r2SCAN+SOC predicts that the (1 0 0) surface of tetragonal Rh2In2Sn in #127 (10.6 Å film) has a work function of 4.47 eV. DFT (r2SCAN) predicts that the (001) surface of CoPd2 in Immm (4.0 Å film) has a work function of 4.39 eV. DFT-LDA predicts that the (1 1 0) surface of tetragonal Mg2AuSn in #123 (13.8 Å film) has a work function of 4.17 eV. DFT (r2SCAN) gives the (1 0 1) surface of rutile IrO2 (10.3 Å film) a work function of 5.34 eV. hybrid DFT (HSE06) predicts that the (110) surface of La2O in P4/mmm (5.1 Å film) has a work function of 2.31 eV. DFT (PBEsol) predicts that the (1 0 0) surface of tetragonal SrIrPdGa2 in #129 (6.5 Å film) has a work function of 3.85 eV. DFT (PBEsol) gives a film, in (001) orientation, of Ta4Mo (about 8 Å thick ({100} on the underlying cubic axes), with Zr for the outermost Ta) (remark: doubtful) a work function of 3.69 eV. HISS predicts that the (0 1 0) surface of orthorhombic Pt3In2Sb in #63 (10.6 Å film) has a work function of 4.44 eV. r2SCAN+SOC predicts that the (0 1 0) surface of orthorhombic Nb5Te in #65 (13.7 Å film) has a work function of 4.86 eV. HISS predicts that the (0 1 0) surface of orthorhombic Y2Rh2Zn in #71 (11.6 Å film) has a work function of 3.31 eV. DFT (PBEsol) gives a (110) film of Ca4ZrPd5 (about 10 Å thick ({110} on the underlying cubic axes)) a work function of 3.17 eV. hybrid DFT (HSE06) predicts that the (1 0 0) surface of monoclinic AuAg4In in #12 (17.3 Å film) (remark: doubtful: the k-mesh, or the interpolation on it, may be too coarse) has a work function of 4.05 eV.